First-principles data

We ran hybrid DFT (HSE06) on Ga substituting for Ge in Y3NiAl3Ge2 (P31m) (1 in 6) and found that its electronic DOS in a window of about ±0.4 eV centered on the Fermi energy is 0.363 states/eV per atom.

We ran LAK on a neutral H interstitial in PdGaO2 (P63/mmc) (32-atom cell) and found that its electronic DOS in a window of about ±0.4 eV centered on the Fermi energy is 0.146 states/eV per atom.

When an In dopant on an Au site in PtAu2Zn (No. 123) (1 out of 16) is calculated with SCAN+rVV10, the electronic DOS in a window of about ±0.4 eV centered on the Fermi energy is 0.201 states/eV per atom.

We ran DFT-PBEsol on Zr3Si2Ge (No. 15) and found that its electronic DOS in a window of about ±0.4 eV centered on the Fermi energy is 0.348 states/eV per atom and its energy relative to the composition-weighted average of ZrSi and ZrGe in their Cmcm forms is 6.433 meV atom⁻¹.